| formula | space group | case | theory | remark | result |
|---|---|---|---|---|---|
| reaction Ru(C2H4)(CO)2(g) + e⁻ → Ru(C2H4)(CO)⁺(g) + CO(g) + 2e⁻ | - | - | CCSD(T)//ωB97X-D3(BJ) | not checked against measurements | thermochemical threshold energy at 0 K 8.92 eV |
| InGaZnO4 (amorphous, low density, 4.75 g/cm³) | - | O atom (bonded to 2 In and 1 Zn; to 2 In, 1 Ga and 1 Zn without the defect; 2.94 Å from the defect) at an O vacancy (charge 0; the missing O was bonded to 1 In and 1 Ga; nearest metals In at 1.6 Å, Ga at 1.6 Å, In at 3.2 Å, Zn at 3.6 Å and Ga at 3.8 Å) | r²SCAN | not checked against measurements; a learned potential made the glass; with the core hole its sign may differ | initial-state O 1s binding-energy shift (relative to its element's mean in the defect-free film) -0.02 eV; initial-state O 1s binding-energy shift (relative to the same atom without the defect) -0.14 eV |
| Mg_Ga + O_N complex at the (21-30)-plane 180° domain wall in wurtzite GaN | - | array of kinks spaced 2.5 cells apart on an IDB*, wall moves as the kinks move, defect of charge 0 with its members at (0.333, 0.667, 0) and (-0.333, 0.333, 0) of the non-polar parent cell, wall area 87 Å²/defect | LDA on r2SCAN+rVV10 geometries | not checked against measurements | highest overall climb for the wall to pass the defect (easier direction) 1.427 eV; highest overall climb for the wall to pass the defect (harder direction) 1.463 eV; barrier for the same area of wall without the defect 1.146 eV |
| α-cristobalite SiO2(101) with 4.9 single silanols per nm² | - | reaction O-Hf(OEt)3* + H2O → O-Hf(OH)(OEt)2* + EtOH (co-reactant's ligand exchange; following O-H* + Hf(OEt)4 → O-Hf(OEt)3* + EtOH; the grafted Hf is bonded to one O and one OH of the surface), 1.63 nm² cell | rev-vdW-DF2//r2SCAN+rVV10 | not checked against measurements | adsorption energy before reaction (negative if bound) -0.79 eV; reaction energy (from the separated reactants to the separated products) 0.42 eV; reaction energy (from the separated reactants to the separated products, at the best site found) 0.11 eV; reaction energy (from the separated reactants to the adsorbed products, before desorption) -0.63 eV; desorption energy of the gaseous product 1.05 eV |
| clean (111) surface of copper | - | surface Cu atom (bonded to 9 Cu, and to Ru of the adsorbate; level with the adsorbate-free surface's top heavy atom) beside the adsorbed product of the step RuO4 → RuO3* + O*, adsorbed at a surface density of 1.14 × 10¹⁴ per cm² | RPBE ΔSCF on r2SCAN+rVV10 geometries | its lab check passed, but had no case like this; the product may have lower forms | core-level Cu 2p3/2 binding energy (from the Fermi level, calibrated to one measured line) 932.70 eV; core-level Cu 2p3/2 binding-energy shift (relative to the substrate's own line) -0.11 eV |
| aqueous cleavage of the Zn-O bond of Zn(OH)(H2O)2-OZn(OH)(H2O)2 (a cluster model of an oxide of In, Ga, Zn or Sn, such as IGZO or ITO) by oxalic acid | - | 3 extra explicit H2O, [etchant] = 1 M, incoming ligand coordinates to the metal first | r2SCAN-D4/SMD//B3LYP-D4 | this method missed its lab check; the change with temperature is unreliable; the metal has fewer neighbors than in many solids, so may react far more easily than its film; the metal may hold too few waters; ωB97M-V's barriers on metals are below measured ones; forms with a further bridge, which can be much lower, were left out | log10 of the Eyring rate per bond in s⁻¹ (80 °C, 1 mol/L of etchant) 9.4 |
| gas-phase dissociative ionization e⁻ + SnMe2Br2 → SnMe2Br + Br⁺ + 2 e⁻ | - | - | r2SCAN-D4//ωB97X-D3(BJ) | not checked against measurements | thermochemical threshold energy at 0 K 15.26 eV |
| titanium trialuminide | I4/mmm | one C atom captured by the Ti monovacancy, 4 Al and 1 Ti around C, counting the energy to form the vacancy, diamond as the C source, removed Ti placed in a pure Ti reservoir | PBEsol on rescaled r2SCAN geometries | not checked against measurements; a site further from the vacancy may bind it more | solution energy (without zero-point energy) 3.48 eV |
| CuAl | C2/m | (100) surface, outer planes as cut: Cu/Cu/Al/Al at depths of 0.0/0.2/1.0/1.3 Å, axes: 12.1 × 4.1 × 6.9 Å | RPBE//rev-vdW-DF2 | not checked against measurements | surface energy (at mid-range chemical potentials) 1.64 J/m² |
| gas-phase reaction Ru(dmap)3 + H2O → Ru(OH)(dmap)2 + Hdmap | - | dmap: 1-dimethylamino-2-propoxo | ωB97M(2)//PBE0-D3(BJ) | not checked against measurements; the saddle lies below the separated products; the reactants first form a complex; the barrier from the reactants' complex may be much higher | activation enthalpy at 298 K (one step, from separated reactants) -9.4 kJ/mol |
| InAl7N8 | Cm | Co atom occupying an Al lattice site, ordered alloy, Wyckoff position 4b, coordinated by 4 N at an average distance of 1.89 Å | r²SCAN | this charge state isn't settled | Bader charge of the Co atom (defect charge +1) 1.45 e |
| polar orthorhombic (Pca21) ZrO2 with Sn on 3.12% of the cation sites and uncompensated vacancies on 1.56% of the O sites | - | stress-free, one quasi-random Zr31SnO63 cell | HSE06 | not checked against measurements | Hill bulk modulus 195 GPa; Hill shear modulus 102 GPa |
| am-Ga2O3 | - | Ga atom (with a share of the trapped electrons; neighbours O at 1.90, 1.93, 2.08 and 2.19 Å; nearest metal Ga at 2.42 Å; 1.79 Å from the defect) at an O vacancy (charge 0; the missing O was bonded to 3 Ga; nearest metals Ga at 1.3 Å, Ga at 1.8 Å, Ga at 1.9 Å, Ga at 3.2 Å and Ga at 3.4 Å) | LAK on r2SCAN geometries | such values missed their lab check; a learned potential made the glass; includes a lasting rearrangement of the glass; the sign means little, as η is near 1 | quadrupole coupling C_Q of ⁷¹Ga -16.3 MHz; field-gradient asymmetry η 0.91 |
| aqueous-phase Si-Si bond-breaking reaction of HF with SiH2(OH)-Si(SiH3)2GeH3 (a model compound for SiGe) | - | 3 extra explicit H2O, [etchant] = 1 M, associative pathway | PBE0-D3(BJ)/SMD//B3LYP-D4 | this method missed its lab check; the change with temperature is unreliable | log10 of the Eyring rate per bond in s⁻¹ (80 °C, 1 mol/L of etchant) 2.5 |
| RuO4* → RuO3* + O* on Ru(0001) precovered with 7.9 CO/nm² | - | lateral cell area: 1.02 nm² | r2SCAN+rVV10//rev-vdW-DF2 | this method puts whole depositions too far uphill; a bond is so stretched that an adsorbate may be little more than its pieces; an adsorbed state may be short-lived; it may split as it lands; a ligand has nearly left the adsorbed molecule | reaction energy (each species adsorbed separately) -1.07 eV |
| MoO(OH)Br2* → MoOBr2* + OH* on the Mo/N-terminated β-Mo2N(001) surface | - | - | optB88-vdW//rev-vdW-DF2 | this method puts whole depositions too far uphill | reaction energy (each species adsorbed separately) 0.87 eV |
| monoclinic zirconium dioxide | P21/c | La atom occupying a Zr lattice site, charge 0, spin 1/2, about C1 symmetry, nucleus: Zr with 7 O at 2.03 to 2.47 Å, 2.05 Å from the atom with the most spin | DD-PBE0 on HSE06 geometries | a lower, rearranged state exists; the isotropic part is numerically unsure by about 3 MHz; the isotropic part lacks core polarization | isotropic ⁹¹Zr hyperfine coupling a 13.2 MHz |
| gas-phase electron-impact dissociative ionization V(SiH3)Cl3 + e⁻ → Cl⁺ + V(SiH3)Cl2 + 2e⁻ | - | - | PBE0-D3(BJ)//ωB97X-D3(BJ) | not checked against measurements | thermochemical threshold energy at 0 K 16.39 eV |
| Al in place of In close to the boundary between an amorphous Al2O3 film and the underlying bixbyite-structure In2O3(001) | - | in the bixbyite In2O3 region, d = 1.1 Å from interface 1 | HSE06 | one site in one model; shallow levels aren't counted | stable charge with the Fermi level at the VBM of bixbyite In2O3 2 e; stable charge with the Fermi level at the CBM of bixbyite In2O3 0.00 e |
| an adatom of Br on free-standing monolayer 2H-WS2 | - | - | rev-vdW-DF2 | not checked against measurements | formation energy when neutral (from solid Br) 0.76 eV |
| exposed (011) plane of HfO2 in the polar orthorhombic Pca21 structure | - | polar axis c, with water at a chemical potential of -1.5 eV from a free molecule's energy at 0 K, lowest termination found, mean of both sides, with H⁺ taken off on the polarization's positive face and H⁺ added on its negative one | r2SCAN+rVV10 | not checked against measurements | water coverage 5.4 H2O per nm² |
| elemental silver | Fm-3m | one hydrogen atom captured by a single vacancy | r2SCAN+rVV10 on rescaled r2SCAN geometries | not checked against measurements | log10 of the vacancies per host atom needed to trap half of the H (100 °C) -3.3; log10 of the vacancies per host atom needed to trap half of the H (400 °C) -2.1; log10 of the vacancies per host atom needed to trap half of the H (800 °C) -1.5 |
| Langmuir–Hinshelwood step cyclo[CCH2CH2CH(O)CHCH2CH2CH](a) + O(a) → cyclo[CCH(O)CH2CH2CCHCH2CH2](a) + OH(a) over Rh(111) | - | - | harmonic transition-state theory on r2SCAN+rVV10//rev-vdW-DF2 | the same calculation in rev-vdW-DF2 missed its lab check on barriers; the slab's lower magnetic state isn't used | log10 of the forward rate constant in s⁻¹ (200 °C, per site at unit coverages) 1.5; log10 of the forward rate constant in s⁻¹ (300 °C, per site at unit coverages) 3.6; log10 of the forward rate constant in s⁻¹ (400 °C, per site at unit coverages) 5.1; log10 of the backward rate constant in s⁻¹ (300 °C, per site at unit coverages) 1.7 |
| indium gallium oxide (amorphous, 1 In per 2 Ga) | - | O atom (bonded to 2 In and 1 Ga; 3.74 Å from the defect) at an O vacancy holding one H (charge -1; as H on metal; the missing O was bonded to 2 In and 1 Ga; nearest metals Ga at 1.5 Å, In at 2.0 Å, In at 2.4 Å, Ga at 3.0 Å and Ga at 3.4 Å) | HSE06 on r2SCAN geometries | such values missed their lab check; a learned potential made the glass; metals trap two of the electrons, and in HSE06 such forms are almost never as stable as charge +1 | quadrupole coupling C_Q of ¹⁷O 4.09 MHz |
| wz-Al0.67Sc0.33N with a cation-site Ga concentration of 8.33% | - | (0001) film, εxx = εyy = -1%, single SQS cell (Al28Sc16Ga4N48), single ferroelectric domain | LDA | the same calculation in r2SCAN+rVV10 missed its lab check | piezoelectric constant d33,f of a clamped film (along its normal) 10.62 pm/V |
| h-BN | P63/mmc | interstitial Co | DD-RSH-CAM | a lower state may be missing; less sure for a partly filled d or f shell; this method missed its lab check | transition level above valence band (+2/+1) 1.88 eV; transition level below conduction band (+2/+1) 4.85 eV; transition level above valence band (+1/0) 5.84 eV; transition level below conduction band (+1/0) 0.89 eV; transition level above valence band (0/-1) 6.42 eV; transition level below conduction band (0/-1) 0.31 eV |
| Ir grown pseudomorphically on Ti(0001) | - | - | r2SCAN+rVV10 | this method missed its lab check on wetting; the slab's magnetism may be an artefact | energy per atom to add monolayer 1 from the unstrained bulk metal (negative if it wets) -0.83 eV; energy per atom to add monolayer 2 from the unstrained bulk metal 1.11 eV; energy per atom to add monolayer 3 from the unstrained bulk metal 0.36 eV; change in surface energy from the first monolayer, against the bulk metal -1.79 J/m²; binding energy per atom of the first monolayer against free atoms (positive if bound) 8.41 eV; energy per atom to bury the first monolayer under the substrate's top layer -0.09 eV |
| gas-phase dissociation As(tBu)Cl2 → As(tBu)Cl + Cl | - | - | ωB97M-V//ωB97X-D3(BJ) | not checked against measurements | bond dissociation energy at 0 K 3.36 eV |
| indium zinc oxide (amorphous, 1 In per 1 Zn) | - | In atom (neighbours O at 2.09, 2.19, 2.21, 2.28, 2.29 and 2.30 Å; nearest metal In at 3.22 Å; 4.86 Å from the defect) at an O vacancy (charge +1; the missing O was bonded to 4 In; nearest metals In at 2.1 Å, In at 2.3 Å, In at 2.4 Å, In at 2.4 Å and Zn at 3.3 Å) | HSE06 on r2SCAN geometries | not checked against measurements; a learned potential made the glass; it may ionize in a larger cell; this method's Ga and In couplings were 30 to 70% too small in two measured radicals; the isotropic part lacks core polarization; this form is never the stable one in HSE06 | isotropic ¹¹⁵In hyperfine coupling 147 MHz; principal ¹¹⁵In hyperfine value (smallest in size) 144 MHz; principal ¹¹⁵In hyperfine value (middle in size) 145 MHz; principal ¹¹⁵In hyperfine value (largest in size) 152 MHz |
| non-crystalline Al2O3 with 7.2 surface OH groups per square nanometer | - | reaction Ru(tmm)(CO)3 → Ru(tmm)(CO)2* + CO (Ru(tmm)(CO)3 = tricarbonyl(trimethylenemethane)ruthenium) at a full inhibitor layer of aniline (bound by aniline + OH* → C6H6N* + H2O; 4.5 per nm²), less one molecule per cell,, 1.11 nm² slab cell, gas phase at 10 Pa | transition-state theory on ωB97M-V//r2SCAN+rVV10 | not checked against measurements; from a constrained structure, not a true saddle; one patch of a glass that a learned potential made; the slab has a lower form; with estimated vibrations | log10 of the rate constant of the reaction from the adsorbed state in s⁻¹ (250 °C) -19.6 |
| Br atom loss from gaseous FeBr2(CO)2 to form FeBr(CO)2 | - | - | PBE0-D3(BJ)//ωB97X-D3(BJ) | not checked against measurements; a ground state's spin is unsure | bond dissociation energy at 0 K 2.71 eV |
| aqueous cleavage of the Si-O bond of SiF3-OB(OH)3⁻ (a cluster model of borosilicate glass) by water | - | pure water, 3 explicit water molecules added, via the associative pathway | ωB97M-V/SMD//B3LYP-D4 | this method missed its lab check | electronic energy of the third intermediate relative to the separated reactants (adduct) -55.8 kJ/mol; electronic energy of the product complex relative to the separated reactants -64.5 kJ/mol |